Calculated properties

| compound | symmetry | case | theory | formation enthalpy [eV per atom] |
|---|---|---|---|---|
| ordered YAgSi₀.₅Ge₀.₅ | P6̄m2, #187 | (1+1) SL | hybrid DFT (HSE06) | -0.6 |